Compound	Symmetry	System	Functional	Remark	net spin moment [μ_B/atom]
Mn3Ge	Pm-3m, no. 221	(311) surface, 5.4 Å film	optPBE-vdW	doubtful	0.92
TiAgIn	C2/m, no. 12	(100) surface, 21.4 Å film	GGA-PBEsol	-	0.16
La3CrAl3Ge2	P-62m, no. 189	(10-10) surface, 6.2 Å film	HSE	-	0.49
TbAu2Si2	I4/mmm, no. 139	-	HSE	-	1.16
GdZnPO	R-3m, no. 166	-	HSE	-	1.75
FeIn2Se4	I-42m	(101) surface, 5.1 Å film	HSE	-	0.57
Sr4HfTi3O11	Pm, no. 6	-	r²SCAN	-	0.10
LaCo2Pt3	Cmmm, no. 65	-	r2SCAN+rVV10	-	0.72
IrNi3	P4/mmm, no. 123	(110) surface, 9.2 Å film	HSE	doubtful: the cells may be in different spin or electronic states, so their differences needn't come from the stated change	0.97
clinopyroxene SrCoGe2O6	-	(001) surface, 10.5 Å film	HSE12	-	0.30
Cs2KCr3Te6	C2/m, no. 12	-	WC	-	0.75
RhNiCuZn	F-43m, no. 216	(110) surface, 8.2 Å film	r²SCAN	-	0.20